First-principles data

Q: What does DFT-PBE give for Zr3Si3N8 (space group P-6)?
A: The direction-averaged hole mass m_h (harmonic mean) is 3.748 m0.

Task: estimate the GLLB-SC result for MgZn5O6 (space group P3m1).
Answer: direction-averaged hole mass m_h (harmonic mean) 0.912 m0

Q: What does r2SCAN+rVV10 give for ordered GeS0.25Te0.75 (space group Pm) (+4.5% biaxial strain in the (010) plane, other dimensions held)?
A: The direction-averaged hole mass m_h (harmonic mean) is 0.200 m0 and the average of the two in-plane principal stresses (tension taken as positive) is 1.314 GPa.

Q: What does DFT-PBEsol give for ordered Sn0.5Ge0.25Si0.25O2 (space group Pmmm)?
A: The direction-averaged hole mass m_h (harmonic mean) is 1.643 m0.

Q: What does DFT-PBE give for Hf3N2O3 (space group Cmcm)?
A: The direction-averaged hole mass m_h (harmonic mean) is 0.951 m0.

Task: estimate the rVV10 result for ordered In0.8Al0.2P (space group Imm2) (-1.6% biaxial strain in the (100) plane).
Answer: direction-averaged hole mass m_h (harmonic mean) 0.165 m0

Q: What does DFT-PBE give for LaBiAl2O6 (space group Imm2) (remark: doubtful)?
A: The direction-averaged hole mass m_h (harmonic mean) is 2.401 m0.

Q: What does DFT-r2SCAN give for Cs2PtI6 (space group Fm-3m) (+0.8% biaxial strain in the (111) plane) (remark: doubtful)?
A: The direction-averaged hole mass m_h (harmonic mean) is 0.945 m0.

Task: estimate the r2SCAN+rVV10 result for Ge2BiSbTe5 (space group R3m) (remark: doubtful: the gap is so narrow that the bands may be inverted).
Answer: direction-averaged hole mass m_h (harmonic mean) 0.610 m0

Task: estimate the GLLB-SC result for SnSi5C6 (space group C2) (at 15 GPa).
Answer: direction-averaged hole mass m_h (harmonic mean) 0.483 m0

Q: What does DFT-PBEsol give for cadmium sulfide (CdS) (space group P63mc) (on the lattice of CdSe)?
A: The direction-averaged hole mass m_h (harmonic mean) is 0.290 m0.
Measurements on unstrained CdS (P63mc) find a hole mass of 0.8 m_e (density-of-states).

Q: What does DFT-PBE give for ordered Ge0.1Si0.9 (space group R3m)?
A: The direction-averaged hole mass m_h (harmonic mean) is 0.207 m0.